Simulation summary

Task: estimate the PBEsol result for a neutral vacant Lu site (VLu) in cesium lutetium sulfide (CsLuS2) [P6_3/mmc] (32-atom simulation cell) (remark: doubtful).
Answer: net spin moment of the cell 1.265 μB and largest spin moment on one atom 0.117 μB

Q: What does WC give for the (100) surface of D022 TiAl3 [I4/mmm] (5.7 Å film)?
A: The work function is 4.4 eV.

Task: estimate the PBEsol+D3 result for a two-dimensional (2D) nanosheet of Sb2Se3 [Pnma] (1 ML) (remark: doubtful).
Answer: mean electron mass 0.17 electron masses

Task: estimate the MS2 result for ordered Sn0.5Si0.25Ge0.25O2 [Imm2] (remark: doubtful: it includes the strain energy of another functional's geometry).
Answer: energy of mixing from SnGeO4 and SnSiO4 in the I41md structure 2.930 meV/atom

Task: estimate the PBEsol result for a (001) slab of iron boride (FeB) (roughly 8 Å in thickness, outermost Fe sites occupied by Co).
Answer: density of states within about 0.2 eV of the Fermi level 0.710 states/eV per atom, spin polarisation near the Fermi level -51.26 % and largest spin moment on one atom 1.744 μB

Task: estimate the PBE result for the (0001) surface plane of gallium aluminum oxide (GaAlO3) [R-3] (13.4 Å thin film).
Answer: mean distance to the nearest neighbour 1.881 Å, distance between the film's outermost nuclei 11.46 Å and shortest distance between two atoms 1.794 Å

Q: What does PBEsol give for ordered Sn0.75Si0.25O2 [C2/m]?
A: The mean distance from Sn to its 6 nearest neighbours is 2.063 Å.

Q: What does PBEsol give for a neutral Cu vacancy (VCu) in fcc Cu (27-atom cell, chemical potentials of the pure elements)?
A: The defect formation energy is 1.1 eV.
Experimentally, Cu (Fm-3m) has a vacancy formation energy of 1.31 eV (monovacancy formation enthalpy, positron annihilation).

Task: estimate the PBEsol result for Cd2HgZnS4 [P3m1].
Answer: energy of formation -0.5 eV per atom

Task: estimate the SCAN result for AlGa2BP4 [P-42m].
Answer: volume 18 Å³ per atom

Task: estimate the PBE result for ordered Ga1.5Al0.5AsBi [Pm].
Answer: lattice constant a 7.450 Å, lattice constant b 4.298 Å, lattice constant c 7.510 Å and β of the conventional cell 109.3 °

Task: estimate the PBE result for the (100) surface plane of monoclinic AlNbO4 (5.8 Å thin film).
Answer: ionization potential 7.5 eV